Calculated properties

Q: What does DFT-PBE give for the neutral Sn vacancy (VSn) in O6Si2Sn (C2) (supercell of 36 atoms)?
A: The total magnetization of the cell is 4 μB and the largest atomic spin magnetic moment is 0.482 μB.

Task: estimate the HSEsol result for a neutral Ti interstitial in ZrTi3O8 (P2) (24-atom cell) (remark: doubtful).
Answer: total magnetization of the cell 0.250 μB and largest atomic spin magnetic moment 0.347 μB

Task: estimate the DFT-PBEsol result for a Ta substitutional on Zr (TaZr) in CoNiSi2Zr (I-4m2) (site fraction 1/5) (remark: doubtful).
Answer: total magnetization of the cell 2.429 μB

Q: What does DFT-PBE give for the neutral Cs vacancy (VCs) (site 1 of 2) in Cs4HfI12Zr (R-3m) (supercell of 36 atoms) (remark: doubtful)?
A: The total magnetization of the cell is 0.493 μB and the largest atomic spin magnetic moment is 0.077 μB.

Task: estimate the DFT (r2SCAN) result for an In substitutional on Ge (InGe) (site 2 of 2) in Ge3O8Si (C2) (site fraction 1/6).
Answer: total magnetization of the cell 1 μB and largest atomic spin magnetic moment 0.294 μB

Task: estimate the DFT-PBE result for Cd2In2NO7Sc2 (Pm) (middle pair).
Answer: total magnetization of the cell 2 μB and largest atomic spin magnetic moment 0.634 μB

Q: What does DFT (LDA) give for a Ti substitutional on Ta (TiTa) in Li2NbO6Ta (R3) (site fraction 1/4) (remark: doubtful)?
A: The total magnetization of the cell is 0.999 μB.

Task: estimate the DFT-PBE result for a neutral Cu-on-Mg antisite in MgCu2O4 (C2/c) (28-atom cell).
Answer: total magnetization of the cell 1 μB and largest atomic spin magnetic moment 0.533 μB

Q: What does RPBE+D3 give for a Se substitutional on Sb (SeSb) (next to 1 Al and 3 Ga) in Al2AsGaSb2 (P3m1) (site fraction 1/8) (remark: doubtful)?
A: The total magnetization of the cell is 0.000 μB and the largest atomic spin magnetic moment is 0.000 μB.

Q: What does DFT-PBEsol give for a Zn substitutional on Ga (ZnGa) in monoclinic AlGaO3 (C2/m) (site fraction 1/6) (remark: doubtful)?
A: The total magnetization of the cell is 1 μB.

Q: What does DFT-PBEsol give for the neutral K vacancy (VK) (site 1 of 3) in K6O7Si2 (P21/c) (supercell of 30 atoms)?
A: The total magnetization of the cell is 1 μB and the largest atomic spin magnetic moment is 0.088 μB.

Task: estimate the DFT-PBEsol result for the neutral Cd vacancy (VCd) in CdInO4Sc (R3m) (supercell of 28 atoms).
Answer: total magnetization of the cell 1.999 μB and largest atomic spin magnetic moment 0.377 μB

Task: estimate the DFT-PBEsol result for the neutral As vacancy (VAs) (site 3 of 4) in As4In5P (Cm) (supercell of 30 atoms) (remark: doubtful).
Answer: total magnetization of the cell 0.066 μB and largest atomic spin magnetic moment 0.008 μB

Task: estimate the DFT-PBEsol result for a neutral Be vacancy (site 4 of 5) in Be5O4S (R3m) (40-atom cell) (remark: doubtful: the moment doesn't fit the electron count, so bands are partly filled on this k-mesh).
Answer: total magnetization of the cell 0.502 μB and largest atomic spin magnetic moment 0.085 μB

Q: What does LAK give for the neutral In vacancy (VIn) in zinc-blende indium monoantimonide (F-43m) (supercell of 32 atoms) (remark: doubtful: the moment doesn't fit the electron count, so bands are partly filled on this k-mesh)?
A: The total magnetization of the cell is 0.719 μB and the largest atomic spin magnetic moment is 0.026 μB.

Task: estimate the DFT (r2SCAN) result for Bi substituting for Pb in Rb2PbCl6 (Fm-3m) (1 in 4).
Answer: total magnetization of the cell 0.998 μB and largest atomic spin magnetic moment 0.132 μB

Q: What does PBE+D3 give for a Ge substitutional on In (GeIn) (site 2 of 3) in a sheet of GaIn5S6 (site fraction 1/15) (remark: doubtful: the moment doesn't fit the electron count, so bands are partly filled on this k-mesh)?
A: The total magnetization of the cell is 0.500 μB and the largest atomic spin magnetic moment is 0.168 μB.

Q: What does r²SCAN+D3(BJ)-ATM give for a Sn substitutional on Al (SnAl) in AgAlCl6Cs2 (Fm-3m) (site fraction 1/4)?
A: The total magnetization of the cell is 0.998 μB and the largest atomic spin magnetic moment is 0.208 μB.

Task: estimate the AM05 result for a C substitutional on N (CN) (site 2 of 6) in InN3ScY (Cm) (site fraction 1/12).
Answer: total magnetization of the cell 0.918 μB and largest atomic spin magnetic moment 0.201 μB

Q: What does r²SCAN+D3(BJ) give for a neutral Hf vacancy (site 2 of 3) in Hf3S5Se (P3m1) (36-atom cell) (remark: doubtful: the moment doesn't fit the electron count, so bands are partly filled on this k-mesh)?
A: The total magnetization of the cell is 3.553 μB and the largest atomic spin magnetic moment is 0.392 μB.

Task: estimate the DFT-PBE result for the neutral Y vacancy (VY) in hexagonal yttrium sesquioxide (P-3m1) ((0001)-oriented, in-plane biaxial strain of +1%, supercell size 30 atoms).
Answer: total magnetization of the cell 2.997 μB and largest atomic spin magnetic moment 0.291 μB

Task: estimate the DFT-PBE result for a neutral S antisite on the Cu site (SCu) in CuLi5O2S (P4/mmm) (supercell of 36 atoms).
Answer: total magnetization of the cell 1 μB and largest atomic spin magnetic moment 0.314 μB

Q: What does DFT-PBE give for an Al substitutional on Si (AlSi) (site 2 of 4) in silicon(IV) oxide (C2) (doped with 25% aluminum)?
A: The total magnetization of the cell is 1 μB and the largest atomic spin magnetic moment is 0.227 μB.

Task: estimate the HSE03 result for a Fe substitutional on Nb (FeNb) in BaNb2O6Sr (I4/mmm) (site fraction 1/6).
Answer: total magnetization of the cell 1.604 μB and largest atomic spin magnetic moment 3.728 μB

Q: What does DFT-PBEsol give for a Ga substitutional on Ti (GaTi) in N8Si3Ti3 (P-6) (site fraction 1/6) (remark: doubtful: the moment doesn't fit the electron count, so bands are partly filled on this k-mesh)?
A: The total magnetization of the cell is 0.845 μB and the largest atomic spin magnetic moment is 0.134 μB.

Task: estimate the optB86b-vdW result for a neutral C antisite on the Si site (C_Si) (site 3 of 3) in C5Si3V2 (P3m1) (supercell of 40 atoms) (remark: doubtful).
Answer: total magnetization of the cell 0.882 μB

Task: estimate the DFT-PBEsol result for the neutral O vacancy (VO) (site 1 of 4) in BST 50/50 (Pm) (supercell of 30 atoms) (remark: doubtful: the moment doesn't fit the electron count, so bands are partly filled on this k-mesh).
Answer: total magnetization of the cell 0.901 μB and largest atomic spin magnetic moment 0.126 μB

Task: estimate the DFT-PBEsol result for a Pb substitutional on Li (PbLi) (site 1 of 2) in Ag3Li4NaS4 (P-43m) (doped with 12.5% lead) (remark: doubtful).
Answer: total magnetization of the cell 0.003 μB and largest atomic spin magnetic moment 0.000 μB

Task: estimate the DFT-PBE result for the neutral F vacancy (VF) (3-fold site) in cotunnite-type calcium difluoride (supercell of 24 atoms).
Answer: total magnetization of the cell 1 μB and largest atomic spin magnetic moment 0.305 μB

Q: What does vdW-DF give for a Sn substitutional on Al (SnAl) in chalcopyrite silver aluminum ditelluride (doped with 10% tin) (remark: doubtful: the moment doesn't fit the electron count, so bands are partly filled on this k-mesh)?
A: The total magnetization of the cell is 0.750 μB and the largest atomic spin magnetic moment is 0.117 μB.

Q: What does DFT-PBE give for a La substitutional on Zr (LaZr) in Hf2O8TiZr (I-4) (site fraction 1/4) (remark: doubtful: the moment doesn't fit the electron count, so bands are partly filled on this k-mesh)?
A: The total magnetization of the cell is 0.599 μB and the largest atomic spin magnetic moment is 0.034 μB.

Q: What does DFT-PBE give for the neutral As vacancy (VAs) (site 4 of 6) in AlAs2Ga (P3m1) (supercell of 48 atoms) (remark: doubtful: the moment doesn't fit the electron count, so bands are partly filled on this k-mesh)?
A: The total magnetization of the cell is 0.778 μB and the largest atomic spin magnetic moment is 0.043 μB.